First-principles data

CuZrO3 (P21/c), (11-1) surface
functional: r²SCAN+U+rVV10
surface energy: 1.21 J/m2

CaB2O4(1 0 0) surface (#4)
functional: DFT (r2SCAN)
surface energy: 0.83 J/m2

MgPt4Sn7(1 0 2) surface (#121)
functional: DFT-PBEsol
surface energy: 0.87 J/m2

Li13Zn11N12 (P1), (011) surface
functional: DFT-PBEsol
surface energy: 0.83 J/m2

NaAgMoO4 (Imma), (001) surface, another cut
functional: DFT (r2SCAN)
remark: may be polar
surface energy: 0.93 J/m2

double perovskite La2MgTiO6(1 0 0) surface
functional: DFT (r2SCAN)
surface energy: 1.32 J/m2

ThNi2Ir3(11-21) surface (#191), treated as non-magnetic
functional: DFT (r2SCAN)
surface energy: 2.28 J/m2

Mg11Zn4VSe16(1 0 0) surface (#139)
functional: DFT (r2SCAN)
surface energy: 0.40 J/m2

TiTa6Fe6(10-11) surface (#166)
functional: DFT (r2SCAN)
surface energy: 2.85 J/m2

Mg13AlTe7Se7 (R3), (11-20) surface
functional: DFT (r2SCAN)
surface energy: 0.47 J/m2

Cs2Rb2PdTe2Cl2(0 1 0) surface (#63)
functional: r²SCAN+rVV10
surface energy: 0.43 J/m2

CuAl2PN4 (I-42m), (101) surface
functional: r²SCAN+rVV10
surface energy: 2.54 J/m2

ZrWMo(0 1 0) surface (#74)
functional: DFT (r2SCAN)
surface energy: 2.94 J/m2

Ti7WRu6 (R-3), (21-30) surface
functional: DFT (r2SCAN)
surface energy: 2.98 J/m2

ThGeSe3(1 0 1) surface (#11)
functional: r²SCAN+D4
surface energy: 0.26 J/m2

ScMg2Si2(1 1 2) surface (#127)
functional: DFT (r2SCAN)
surface energy: 1.03 J/m2

TaPt5Be(1 1 3) surface (#123)
functional: DFT (r2SCAN)
surface energy: 2.18 J/m2

KBeAs (P63/mmc), (0001) surface
functional: r²SCAN+rVV10
surface energy: 0.69 J/m2

Zr4CuAl7(10-11) surface (#166)
functional: DFT (r2SCAN)
surface energy: 1.89 J/m2

Sr2Ta2O7(0 1 0) surface (#36)
functional: r²SCAN+rVV10
surface energy: 0.68 J/m2

KNaAg2Zn2Si2O8(0 1 1) surface (#1)
functional: DFT (r2SCAN)
remark: may be polar
surface energy: 0.68 J/m2

Mn2FeRh3Sb2(1 1 3) surface (#115)
functional: DFT (r2SCAN)
surface energy: 1.45 J/m2

CsSc13Hf2Se12S12(0 0 1) surface (#10)
functional: r²SCAN+rVV10
surface energy: 0.11 J/m2

NiPd5(1 3 1) surface (#65)
functional: DFT (r2SCAN)
surface energy: 1.54 J/m2